Computed values

1. triclinic NbSe$_{2}$Cl$_{2}$ [P$\bar{1}$], 2D slab, 2-layer: r²SCAN+D3(BJ)-ATM electron affinity χ 4.1 eV
2. monoclinic Bi$_{2}$Te$_{2}$Se(0 1 0) [P2$_{1}$/m], d$_{slab}$ = 10.8 Å: DFT-LDA (remark: doubtful: the cell's symmetry or starting geometry may have kept it from a lower structure) electron affinity χ 5.0 eV
3. monoclinic Cd$_{4}$HgS$_{4}$Se(0 1 0) [Cm], d$_{slab}$ = 4.2 Å: SOGGA electron affinity χ 3.9 eV
4. VPt3S4Se4 [Pm], sheet, 1 layer: rVV10 (remark: doubtful) electron affinity χ 5.3 eV
5. trigonal HfPt$_{2}$O$_{6}$(10$\bar{1}$1) [P$\bar{3}$1m], d$_{slab}$ = 12.5 Å: HSE06 hybrid DFT electron affinity χ 5.4 eV
6. Tl4InI5 [Immm], (010) surface, 6.9 Å film: HSE06 hybrid DFT electron affinity χ 2.3 eV
7. Hg3S2Se [Cmc21], (010) surface, 3.6 Å film: HSE06 hybrid DFT electron affinity χ 4.2 eV
8. MgCd2SSe2 [Cmc21], (010) surface, 3.6 Å film: r2SCAN meta-GGA electron affinity χ 3.3 eV
9. KScSe$_{2}$, (11$\bar{2}$0) slab, roughly 14 angstroms thick, using the ordered phase's crystallographic axes: HSE06 hybrid DFT electron affinity χ 2.5 eV
10. SnGeTe2 [Cm], (010) surface, 6.4 Å film: DFT (PBEsol) electron affinity χ 4.3 eV
11. ZrTiO4 [I41md], (110) surface, 9.4 Å film: BLYP electron affinity χ 4.2 eV
12. KAuBr$_{3}$, (100) slab, thickness ≈ 11 Å, indices referred to the ordered cell, I substituted for the outermost Br: HISS electron affinity χ 5.1 eV
13. Ga2MnWO8(010) surface [#65], film thickness 10.0 Å: HSEsol electron affinity χ 6.4 eV
14. monoclinic In$_{2}$Po$_{5}$ [C2/m], 2D slab, 2-layer: TASK electron affinity χ 3.4 eV
15. monoclinic BaSbSe$_{2}$F [P2$_{1}$/c], 2D slab, 2-layer: r²SCAN+D3(BJ) electron affinity χ 4.3 eV
16. monoclinic CdHgZnS$_{3}$(1 0 0) [P2$_{1}$], d$_{slab}$ = 6.0 Å: r2SCAN meta-GGA electron affinity χ 3.7 eV
17. orthorhombic CaMgGe(0 0 1) [Pnma], d$_{slab}$ = 16.6 Å: r²SCAN+rVV10 electron affinity χ 2.4 eV
18. monoclinic CdZnS$_{2}$(0 1 0) [Cm], d$_{slab}$ = 9.8 Å: HISS electron affinity χ 3.6 eV
19. tetragonal Sr$_{2}$CuCrO$_{3}$S(1 0 0) [P4/nmm], d$_{slab}$ = 5.8 Å: r2SCAN meta-GGA electron affinity χ 2.4 eV
20. tetragonal silver tantalate(1 0 1), d$_{slab}$ = 9.6 Å: HSEsol electron affinity χ 3.8 eV
21. monoclinic K$_{2}$SnBr$_{4}$(1 1 0) [C2/m], d$_{slab}$ = 8.1 Å: HSE06 hybrid DFT electron affinity χ 2.5 eV
22. trigonal Hf$_{2}$ZrS$_{3}$Se$_{3}$ [P31m], 2D slab, 3-layer: r²SCAN+D3(BJ) (remark: doubtful) electron affinity χ 5.2 eV
23. trigonal BaFeTeO$_{6}$(11$\bar{2}$0) [P312], d$_{slab}$ = 10.2 Å: HSE06 hybrid DFT electron affinity χ 5.7 eV
24. Pt$_{2}$S$_{3}$Se, tellurium substitutional on sulfur (site 1 of 3) in a sheet, x_Te = 5.56%: HLE17 (remark: doubtful) electron affinity χ 5.7 eV
25. trigonal GaAl$_{3}$P$_{2}$As$_{2}$(11$\bar{2}$0) [P3m1], d$_{slab}$ = 3.9 Å: r²SCAN+rVV10 electron affinity χ 3.7 eV
26. NdSeF [P4/nmm], (100) surface, 8.0 Å film: DFT (PBEsol) electron affinity χ 4.8 eV
27. In3Al2P5 [C2/m], (010) surface, 3.7 Å film: HSE06 hybrid DFT (remark: doubtful: this k-mesh is coarse for a metal) electron affinity χ 4.4 eV
28. trigonal Cs$_{3}$F$_{2}$Cl(10$\bar{1}$0) [P$\bar{3}$m1], d$_{slab}$ = 3.8 Å: HSE06 hybrid DFT electron affinity χ 0.8 eV
29. trigonal RbKZn$_{2}$P$_{2}$(11$\bar{2}$0) [P$\bar{3}$m1], d$_{slab}$ = 10.1 Å: HSE12 electron affinity χ 2.1 eV
30. tetragonal Tl$_{2}$ZnF$_{4}$(0 0 1) [I4/mmm], d$_{slab}$ = 13.8 Å: DFT-LDA electron affinity χ 2.7 eV
31. tetragonal Mg$_{2}$SeTe(1 1 0) [I$\bar{4}$2d], d$_{slab}$ = 17.5 Å: MS-B86bl electron affinity χ 2.9 eV
32. tetragonal Cs$_{2}$CuAuI$_{6}$(1 0 0) [I4/mmm], d$_{slab}$ = 8.1 Å: r²SCAN+D4 electron affinity χ 4.8 eV